Q: What does EAM (force field) give for MoSi2-type Au2Al (ε_biax = +3% in the (110) plane)?
A: The energy difference ΔE with respect to the unstrained lattice is 14.85 meV per atom and the mean in-plane normal stress in the tension-positive convention is 4.202 GPa.

Task: estimate the GFN1-xTB (tight binding) result for rhombohedral InAl4PAs4 (space group R3m, No. 160) (ε_biax = +1% in the (0001) plane).
Answer: energy difference ΔE with respect to the unstrained lattice 1.578 meV per atom and mean in-plane normal stress in the tension-positive convention 1.113 GPa

Q: What does MACE-MPA-0 (machine-learned potential) give for wurtzite InP (space group P63mc) (+1.5% uniaxial strain along [1-100], other dimensions held)?
A: The energy difference ΔE with respect to the unstrained lattice is 1.938 meV per atom and the σ (uniaxial, tension positive) is 1.536 GPa.

Task: estimate the CHGNet 0.3.0 (machine-learned potential) result for orthorhombic V2MoO8 (space group Cmm2, No. 35) (ε_biax = -2% in the (001) plane).
Answer: energy difference ΔE with respect to the unstrained lattice 8.157 meV per atom and mean in-plane normal stress in the tension-positive convention -4.294 GPa

Q: What does r2SCAN give for zinc blende beryllium sulfide (space group F-43m, No. 216) (ε_biax = +0.75% in the (110) plane)?
A: The energy difference ΔE with respect to the unstrained lattice is 1.063 meV per atom and the mean in-plane normal stress in the tension-positive convention is 1.661 GPa.

Task: estimate the r2SCAN+D3(BJ) result for trigonal In4Al2AsSb5 (space group P3m1, No. 156) (ε_biax = -1% in the (0001) plane).
Answer: energy difference ΔE with respect to the unstrained lattice 2.157 meV per atom and mean in-plane normal stress in the tension-positive convention -1.113 GPa

Q: What does GFN1-xTB (tight binding) give for In4AlGaN6 (space group Pm) (-1% uniaxial strain along [100])?
A: The energy difference ΔE with respect to the unstrained lattice is 0.455 meV per atom and the σ (uniaxial, tension positive) is -0.936 GPa.

Q: What does r2SCAN+D3(BJ) give for monoclinic CaN2Cl2 (space group C2/m, No. 12) (ε_biax = +2.4% in the (001) plane)?
A: The energy difference ΔE with respect to the unstrained lattice is 3.172 meV per atom and the mean in-plane normal stress in the tension-positive convention is 0.803 GPa.

Task: estimate the MACE-MPA-0 (machine-learned potential) result for tetragonal CaLaRu2Sn2 (space group P4mm, No. 99) ((001) in-plane biaxial strain of +4.5%, no out-of-plane cell relaxation).
Answer: energy difference ΔE with respect to the unstrained lattice 46.60 meV per atom and mean in-plane normal stress in the tension-positive convention 6.085 GPa

Task: estimate the r2SCAN+rVV10 result for Sc2GeSb2Te7 (space group P-3m1) (+2% biaxial strain in the (0001) plane, other dimensions held).
Answer: energy difference ΔE with respect to the unstrained lattice 7.048 meV per atom and mean in-plane normal stress in the tension-positive convention 1.757 GPa

Task: estimate the r2SCAN result for monoclinic Cs2WO2S2 (space group C2/c, No. 15) ((001) in-plane biaxial strain of -2.25%, no out-of-plane cell relaxation).
Answer: energy difference ΔE with respect to the unstrained lattice 4.129 meV per atom and mean in-plane normal stress in the tension-positive convention -1.080 GPa

Task: estimate the r2SCAN+D4 result for B4 zinc oxide ((10-10) in-plane biaxial strain of -2.25%, no out-of-plane cell relaxation).
Answer: energy difference ΔE with respect to the unstrained lattice 12.83 meV per atom and mean in-plane normal stress in the tension-positive convention -8.134 GPa

Q: What does LDA give for stannite-type Cu2ZnSiTe4 (ε_biax = +2.4% in the (100) plane)?
A: The energy difference ΔE with respect to the unstrained lattice is 6.491 meV per atom and the mean in-plane normal stress in the tension-positive convention is 1.633 GPa.

Q: What does PET-OMat-S (machine-learned potential) give for Cd2SSe (space group R3m) (-3% biaxial strain in the (0001) plane)?
A: The energy difference ΔE with respect to the unstrained lattice is 13.87 meV per atom and the mean in-plane normal stress in the tension-positive convention is -2.698 GPa.

Task: estimate the TPSS result for trigonal SiGe (space group P-3m1, No. 164) (ε_biax = -0.75% in the (0001) plane).
Answer: energy difference ΔE with respect to the unstrained lattice 4.788 meV per atom and mean in-plane normal stress in the tension-positive convention -1.630 GPa

Q: What does r2SCAN give for monoclinic barium bismuthate (space group C2/m, No. 12) (ε_biax = +1% in the (001) plane)?
A: The energy difference ΔE with respect to the unstrained lattice is 1.924 meV per atom and the mean in-plane normal stress in the tension-positive convention is 1.815 GPa.